First-principles data

Calculations on ordered Mg₀.₂₅Zn₀.₇₅O [P4̄m2] (biaxially strained by +1% in the (001) plane) with r²SCAN yield an out-of-plane strain normal to (001) of -1.485 %.